Simulation summary

With vdW-DF3-opt1, we obtain for Rb6Tl3As2P (C2) a mixing enthalpy with respect to Amm2 Rb2TlAs and Amm2 Rb2TlP of 0.325 meV/atom.